crystal & case & theory & remark & result \\
\hline
hydroxylated α-Al2O3(0001), with 15.3 bridging OH per nm², after replacing 10.2 OH per nm² by Br & reaction OH(surface) + 1/2 Br2(g) → Br(surface) + 1/2 O2(g) + 1/2 H2(g), 1.37 nm² cell & r2SCAN+rVV10 & not checked against measurements; a rebuilt layer, which a real surface needn't reach & average reaction energy from zero to this coverage 2.52 eV \\
bare Cu(110) following hydrogen adsorption, 22.3 × 10¹⁴ cm⁻² H added & reaction 1/2 H2(g) → H(surface), 0.72 nm² surface cell & r2SCAN+rVV10 & this method missed its lab check & average reaction energy from zero to this coverage -0.12 eV; average ΔE of reaction over the coverage range from 16.7 per nm² to the present coverage 0.19 eV \\
initially bare Si0.5Ge0.5(100), with buckled dimers (p(2×2)), after adsorbing 13.1 Br per nm² & reaction 1/2 Br2(g) → Br(surface), 1.23 nm² surface cell & (RPA+rSE)@PBEsol//r2SCAN+rVV10 & r2SCAN+rVV10 missed its lab check on metals; a rebuilt layer, which a real surface needn't reach; one random arrangement of the alloy & average reaction energy from zero to this coverage -1.59 eV \\
Si(100)-(2×1), with one H on each dimer atom, after replacing 3.4 H per nm² by Br & reaction H(surface) + 1/2 Br2(g) → Br(surface) + 1/2 H2(g), 1.18 nm² cell & rev-vdW-DF2//r2SCAN+rVV10 & r2SCAN+rVV10 missed its lab check on metals & average reaction energy from zero to this coverage -1.36 eV \\
OH-covered m-HfO$_{2}$(001) with 7.6 nm⁻² bridge-bonded OH, after one-for-one Cl-for-OH exchange of 5.7 OH nm⁻² & reaction OH(surface) + HCl(g) → Cl(surface) + H2O(g), 1.05 nm² surface cell & HSE06//r2SCAN+rVV10 & not checked against measurements & average reaction energy from zero to this coverage 0.07 eV; average ΔE of reaction over the coverage range from 3.8 per nm² to the present coverage 0.26 eV \\
bare Al(110) following chlorine adsorption, 1.1 × 10¹⁴ cm⁻² Cl added & reaction Cl(g) → Cl(surface), 0.90 nm² surface cell & r2SCAN+rVV10 & this method missed its lab check & average reaction energy from zero to this coverage -3.88 eV \\
initially bare β-Si3N4(10-10), after replacing 3.0 N per nm² by 3 F each & reaction N(surface) + 3/2 F2(g) → 3 F(surface) + 1/2 N2(g), 1.32 nm² cell & rev-vdW-DF2//r2SCAN+rVV10 & not checked against measurements; a rebuilt layer, which a real surface needn't reach & average reaction energy from zero to this coverage -13.30 eV \\